r2SCAN+U gives CsRb2UBr6 (P21/c) a magnitude of the spin contribution to the uranium magnetic moment in the presence of SOC of 2.68 μ_B and a net spin magnetisation including spin-orbit coupling of 2.90 μB per formula unit.
r²SCAN gives EuAuAl6 (P4/mmm, #123) a magnitude of the spin contribution to the europium magnetic moment in the presence of SOC of 6.81 μ_B.
r²SCAN predicts that MnPt6Al5 (C2/m, #12) has a magnitude of the spin contribution to the manganese magnetic moment in the presence of SOC of 4.05 μ_B.
r²SCAN gives CrRh12Pt3 (P4/mmm, #123) a magnitude of the spin contribution to the chromium magnetic moment in the presence of SOC of 2.57 μ_B and a net spin magnetisation including spin-orbit coupling of 0.47 μB per formula unit.